First-principles data

Compound & Symmetry & Case & Functional & Remark & Result \\
\hline
beta-silicon nitride & P6₃/m, #176 & nitrogen–silicon divacancy (VN–VSi), -3 charge state, on the 3-fold coordinated N site (N–Si = 1.73 Å) & DFT-r2SCAN & such values missed their lab check & initial-state N 1s BE shift vs. pristine bulk (one atom, 2.2 Å from defect center) -3.58 eV; mean initial-state N 1s binding energy shift of 2 atoms at 2.3 Å from the defect centre, relative to the pristine crystal -3.89 eV; initial-state N 1s BE shift vs. pristine bulk (one atom, 2.7 Å from defect center) -1.30 eV; mean initial-state N 1s binding energy shift of 2 atoms at 3.0 Å from the defect centre, relative to the pristine crystal -1.38 eV; mean initial-state N 1s binding energy shift of 2 atoms at 3.1 Å from the defect centre, relative to the pristine crystal -1.19 eV; mean initial-state N 1s binding energy shift of 2 atoms at 3.4 Å from the defect centre, relative to the pristine crystal -1.14 eV \\
wurtzite gallium nitride & P6₃mc, #186 & Al-for-Ga substitution next to an interstitial F atom (Al_Ga–Fᵢ), charge state +1 & DFT-r2SCAN & such values missed their lab check & initial-state N 1s BE shift vs. pristine bulk (one atom, 1.9 Å from defect center) -0.01 eV; initial-state N 1s BE shift vs. pristine bulk (one atom, 2.1 Å from defect center) 0.11 eV; initial-state N 1s BE shift vs. pristine bulk (one atom, 2.2 Å from defect center) 0.13 eV; initial-state N 1s BE shift vs. pristine bulk (one atom, 2.4 Å from defect center) 2.78 eV; initial-state N 1s BE shift vs. pristine bulk (one atom, 3.3 Å from defect center) 0.63 eV; mean initial-state N 1s binding energy shift of 2 atoms at 3.5 Å from the defect centre, relative to the pristine crystal 0.48 eV \\
zincblende boron nitride & - & interstitial H atom (Hᵢ), charge state +1 & DFT-r2SCAN & such values missed their lab check & initial-state N 1s BE shift vs. pristine bulk (one atom, 1.0 Å from defect center) 1.53 eV; initial-state N 1s BE shift vs. pristine bulk (one atom, 1.7 Å from defect center) 1.40 eV; initial-state N 1s core-level binding energy shift relative to the pristine crystal, averaged over 2 atoms at 2.3 Å from the defect center (lower value of 2 inequivalent site types at that distance) 0.72 eV; initial-state N 1s core-level binding energy shift relative to the pristine crystal, averaged over 2 atoms at 2.3 Å from the defect center (higher value of 2 inequivalent site types at that distance) 1.19 eV; mean initial-state N 1s binding energy shift of 2 atoms at 2.7 Å from the defect centre, relative to the pristine crystal 0.68 eV \\
wurtzite aluminum nitride & P6₃mc, #186 & P-for-N substitution (PN), charge state 0 & DFT-r2SCAN & such values missed their lab check & initial-state N 1s core-level binding energy shift relative to the pristine crystal, averaged over 3 atoms at 3.2 Å from the defect center (lower value of 2 inequivalent site types at that distance) -0.12 eV; initial-state N 1s core-level binding energy shift relative to the pristine crystal, averaged over 7 atoms at 3.2 Å from the defect center (higher value of 2 inequivalent site types at that distance) -0.02 eV; initial-state N 1s BE shift vs. pristine bulk (one atom, 4.9 Å from defect center) 0.23 eV \\